Simulation summary

compound & symmetry & system & theory & electronic density of states near the Fermi level (within about 0.2 eV) [states/eV per atom] \\
\hline
ruthenium carbide (Ru2C3) & P6_3/mmc & on the lattice of Ru2B3 & DFT-PBEsol & 0.682 \\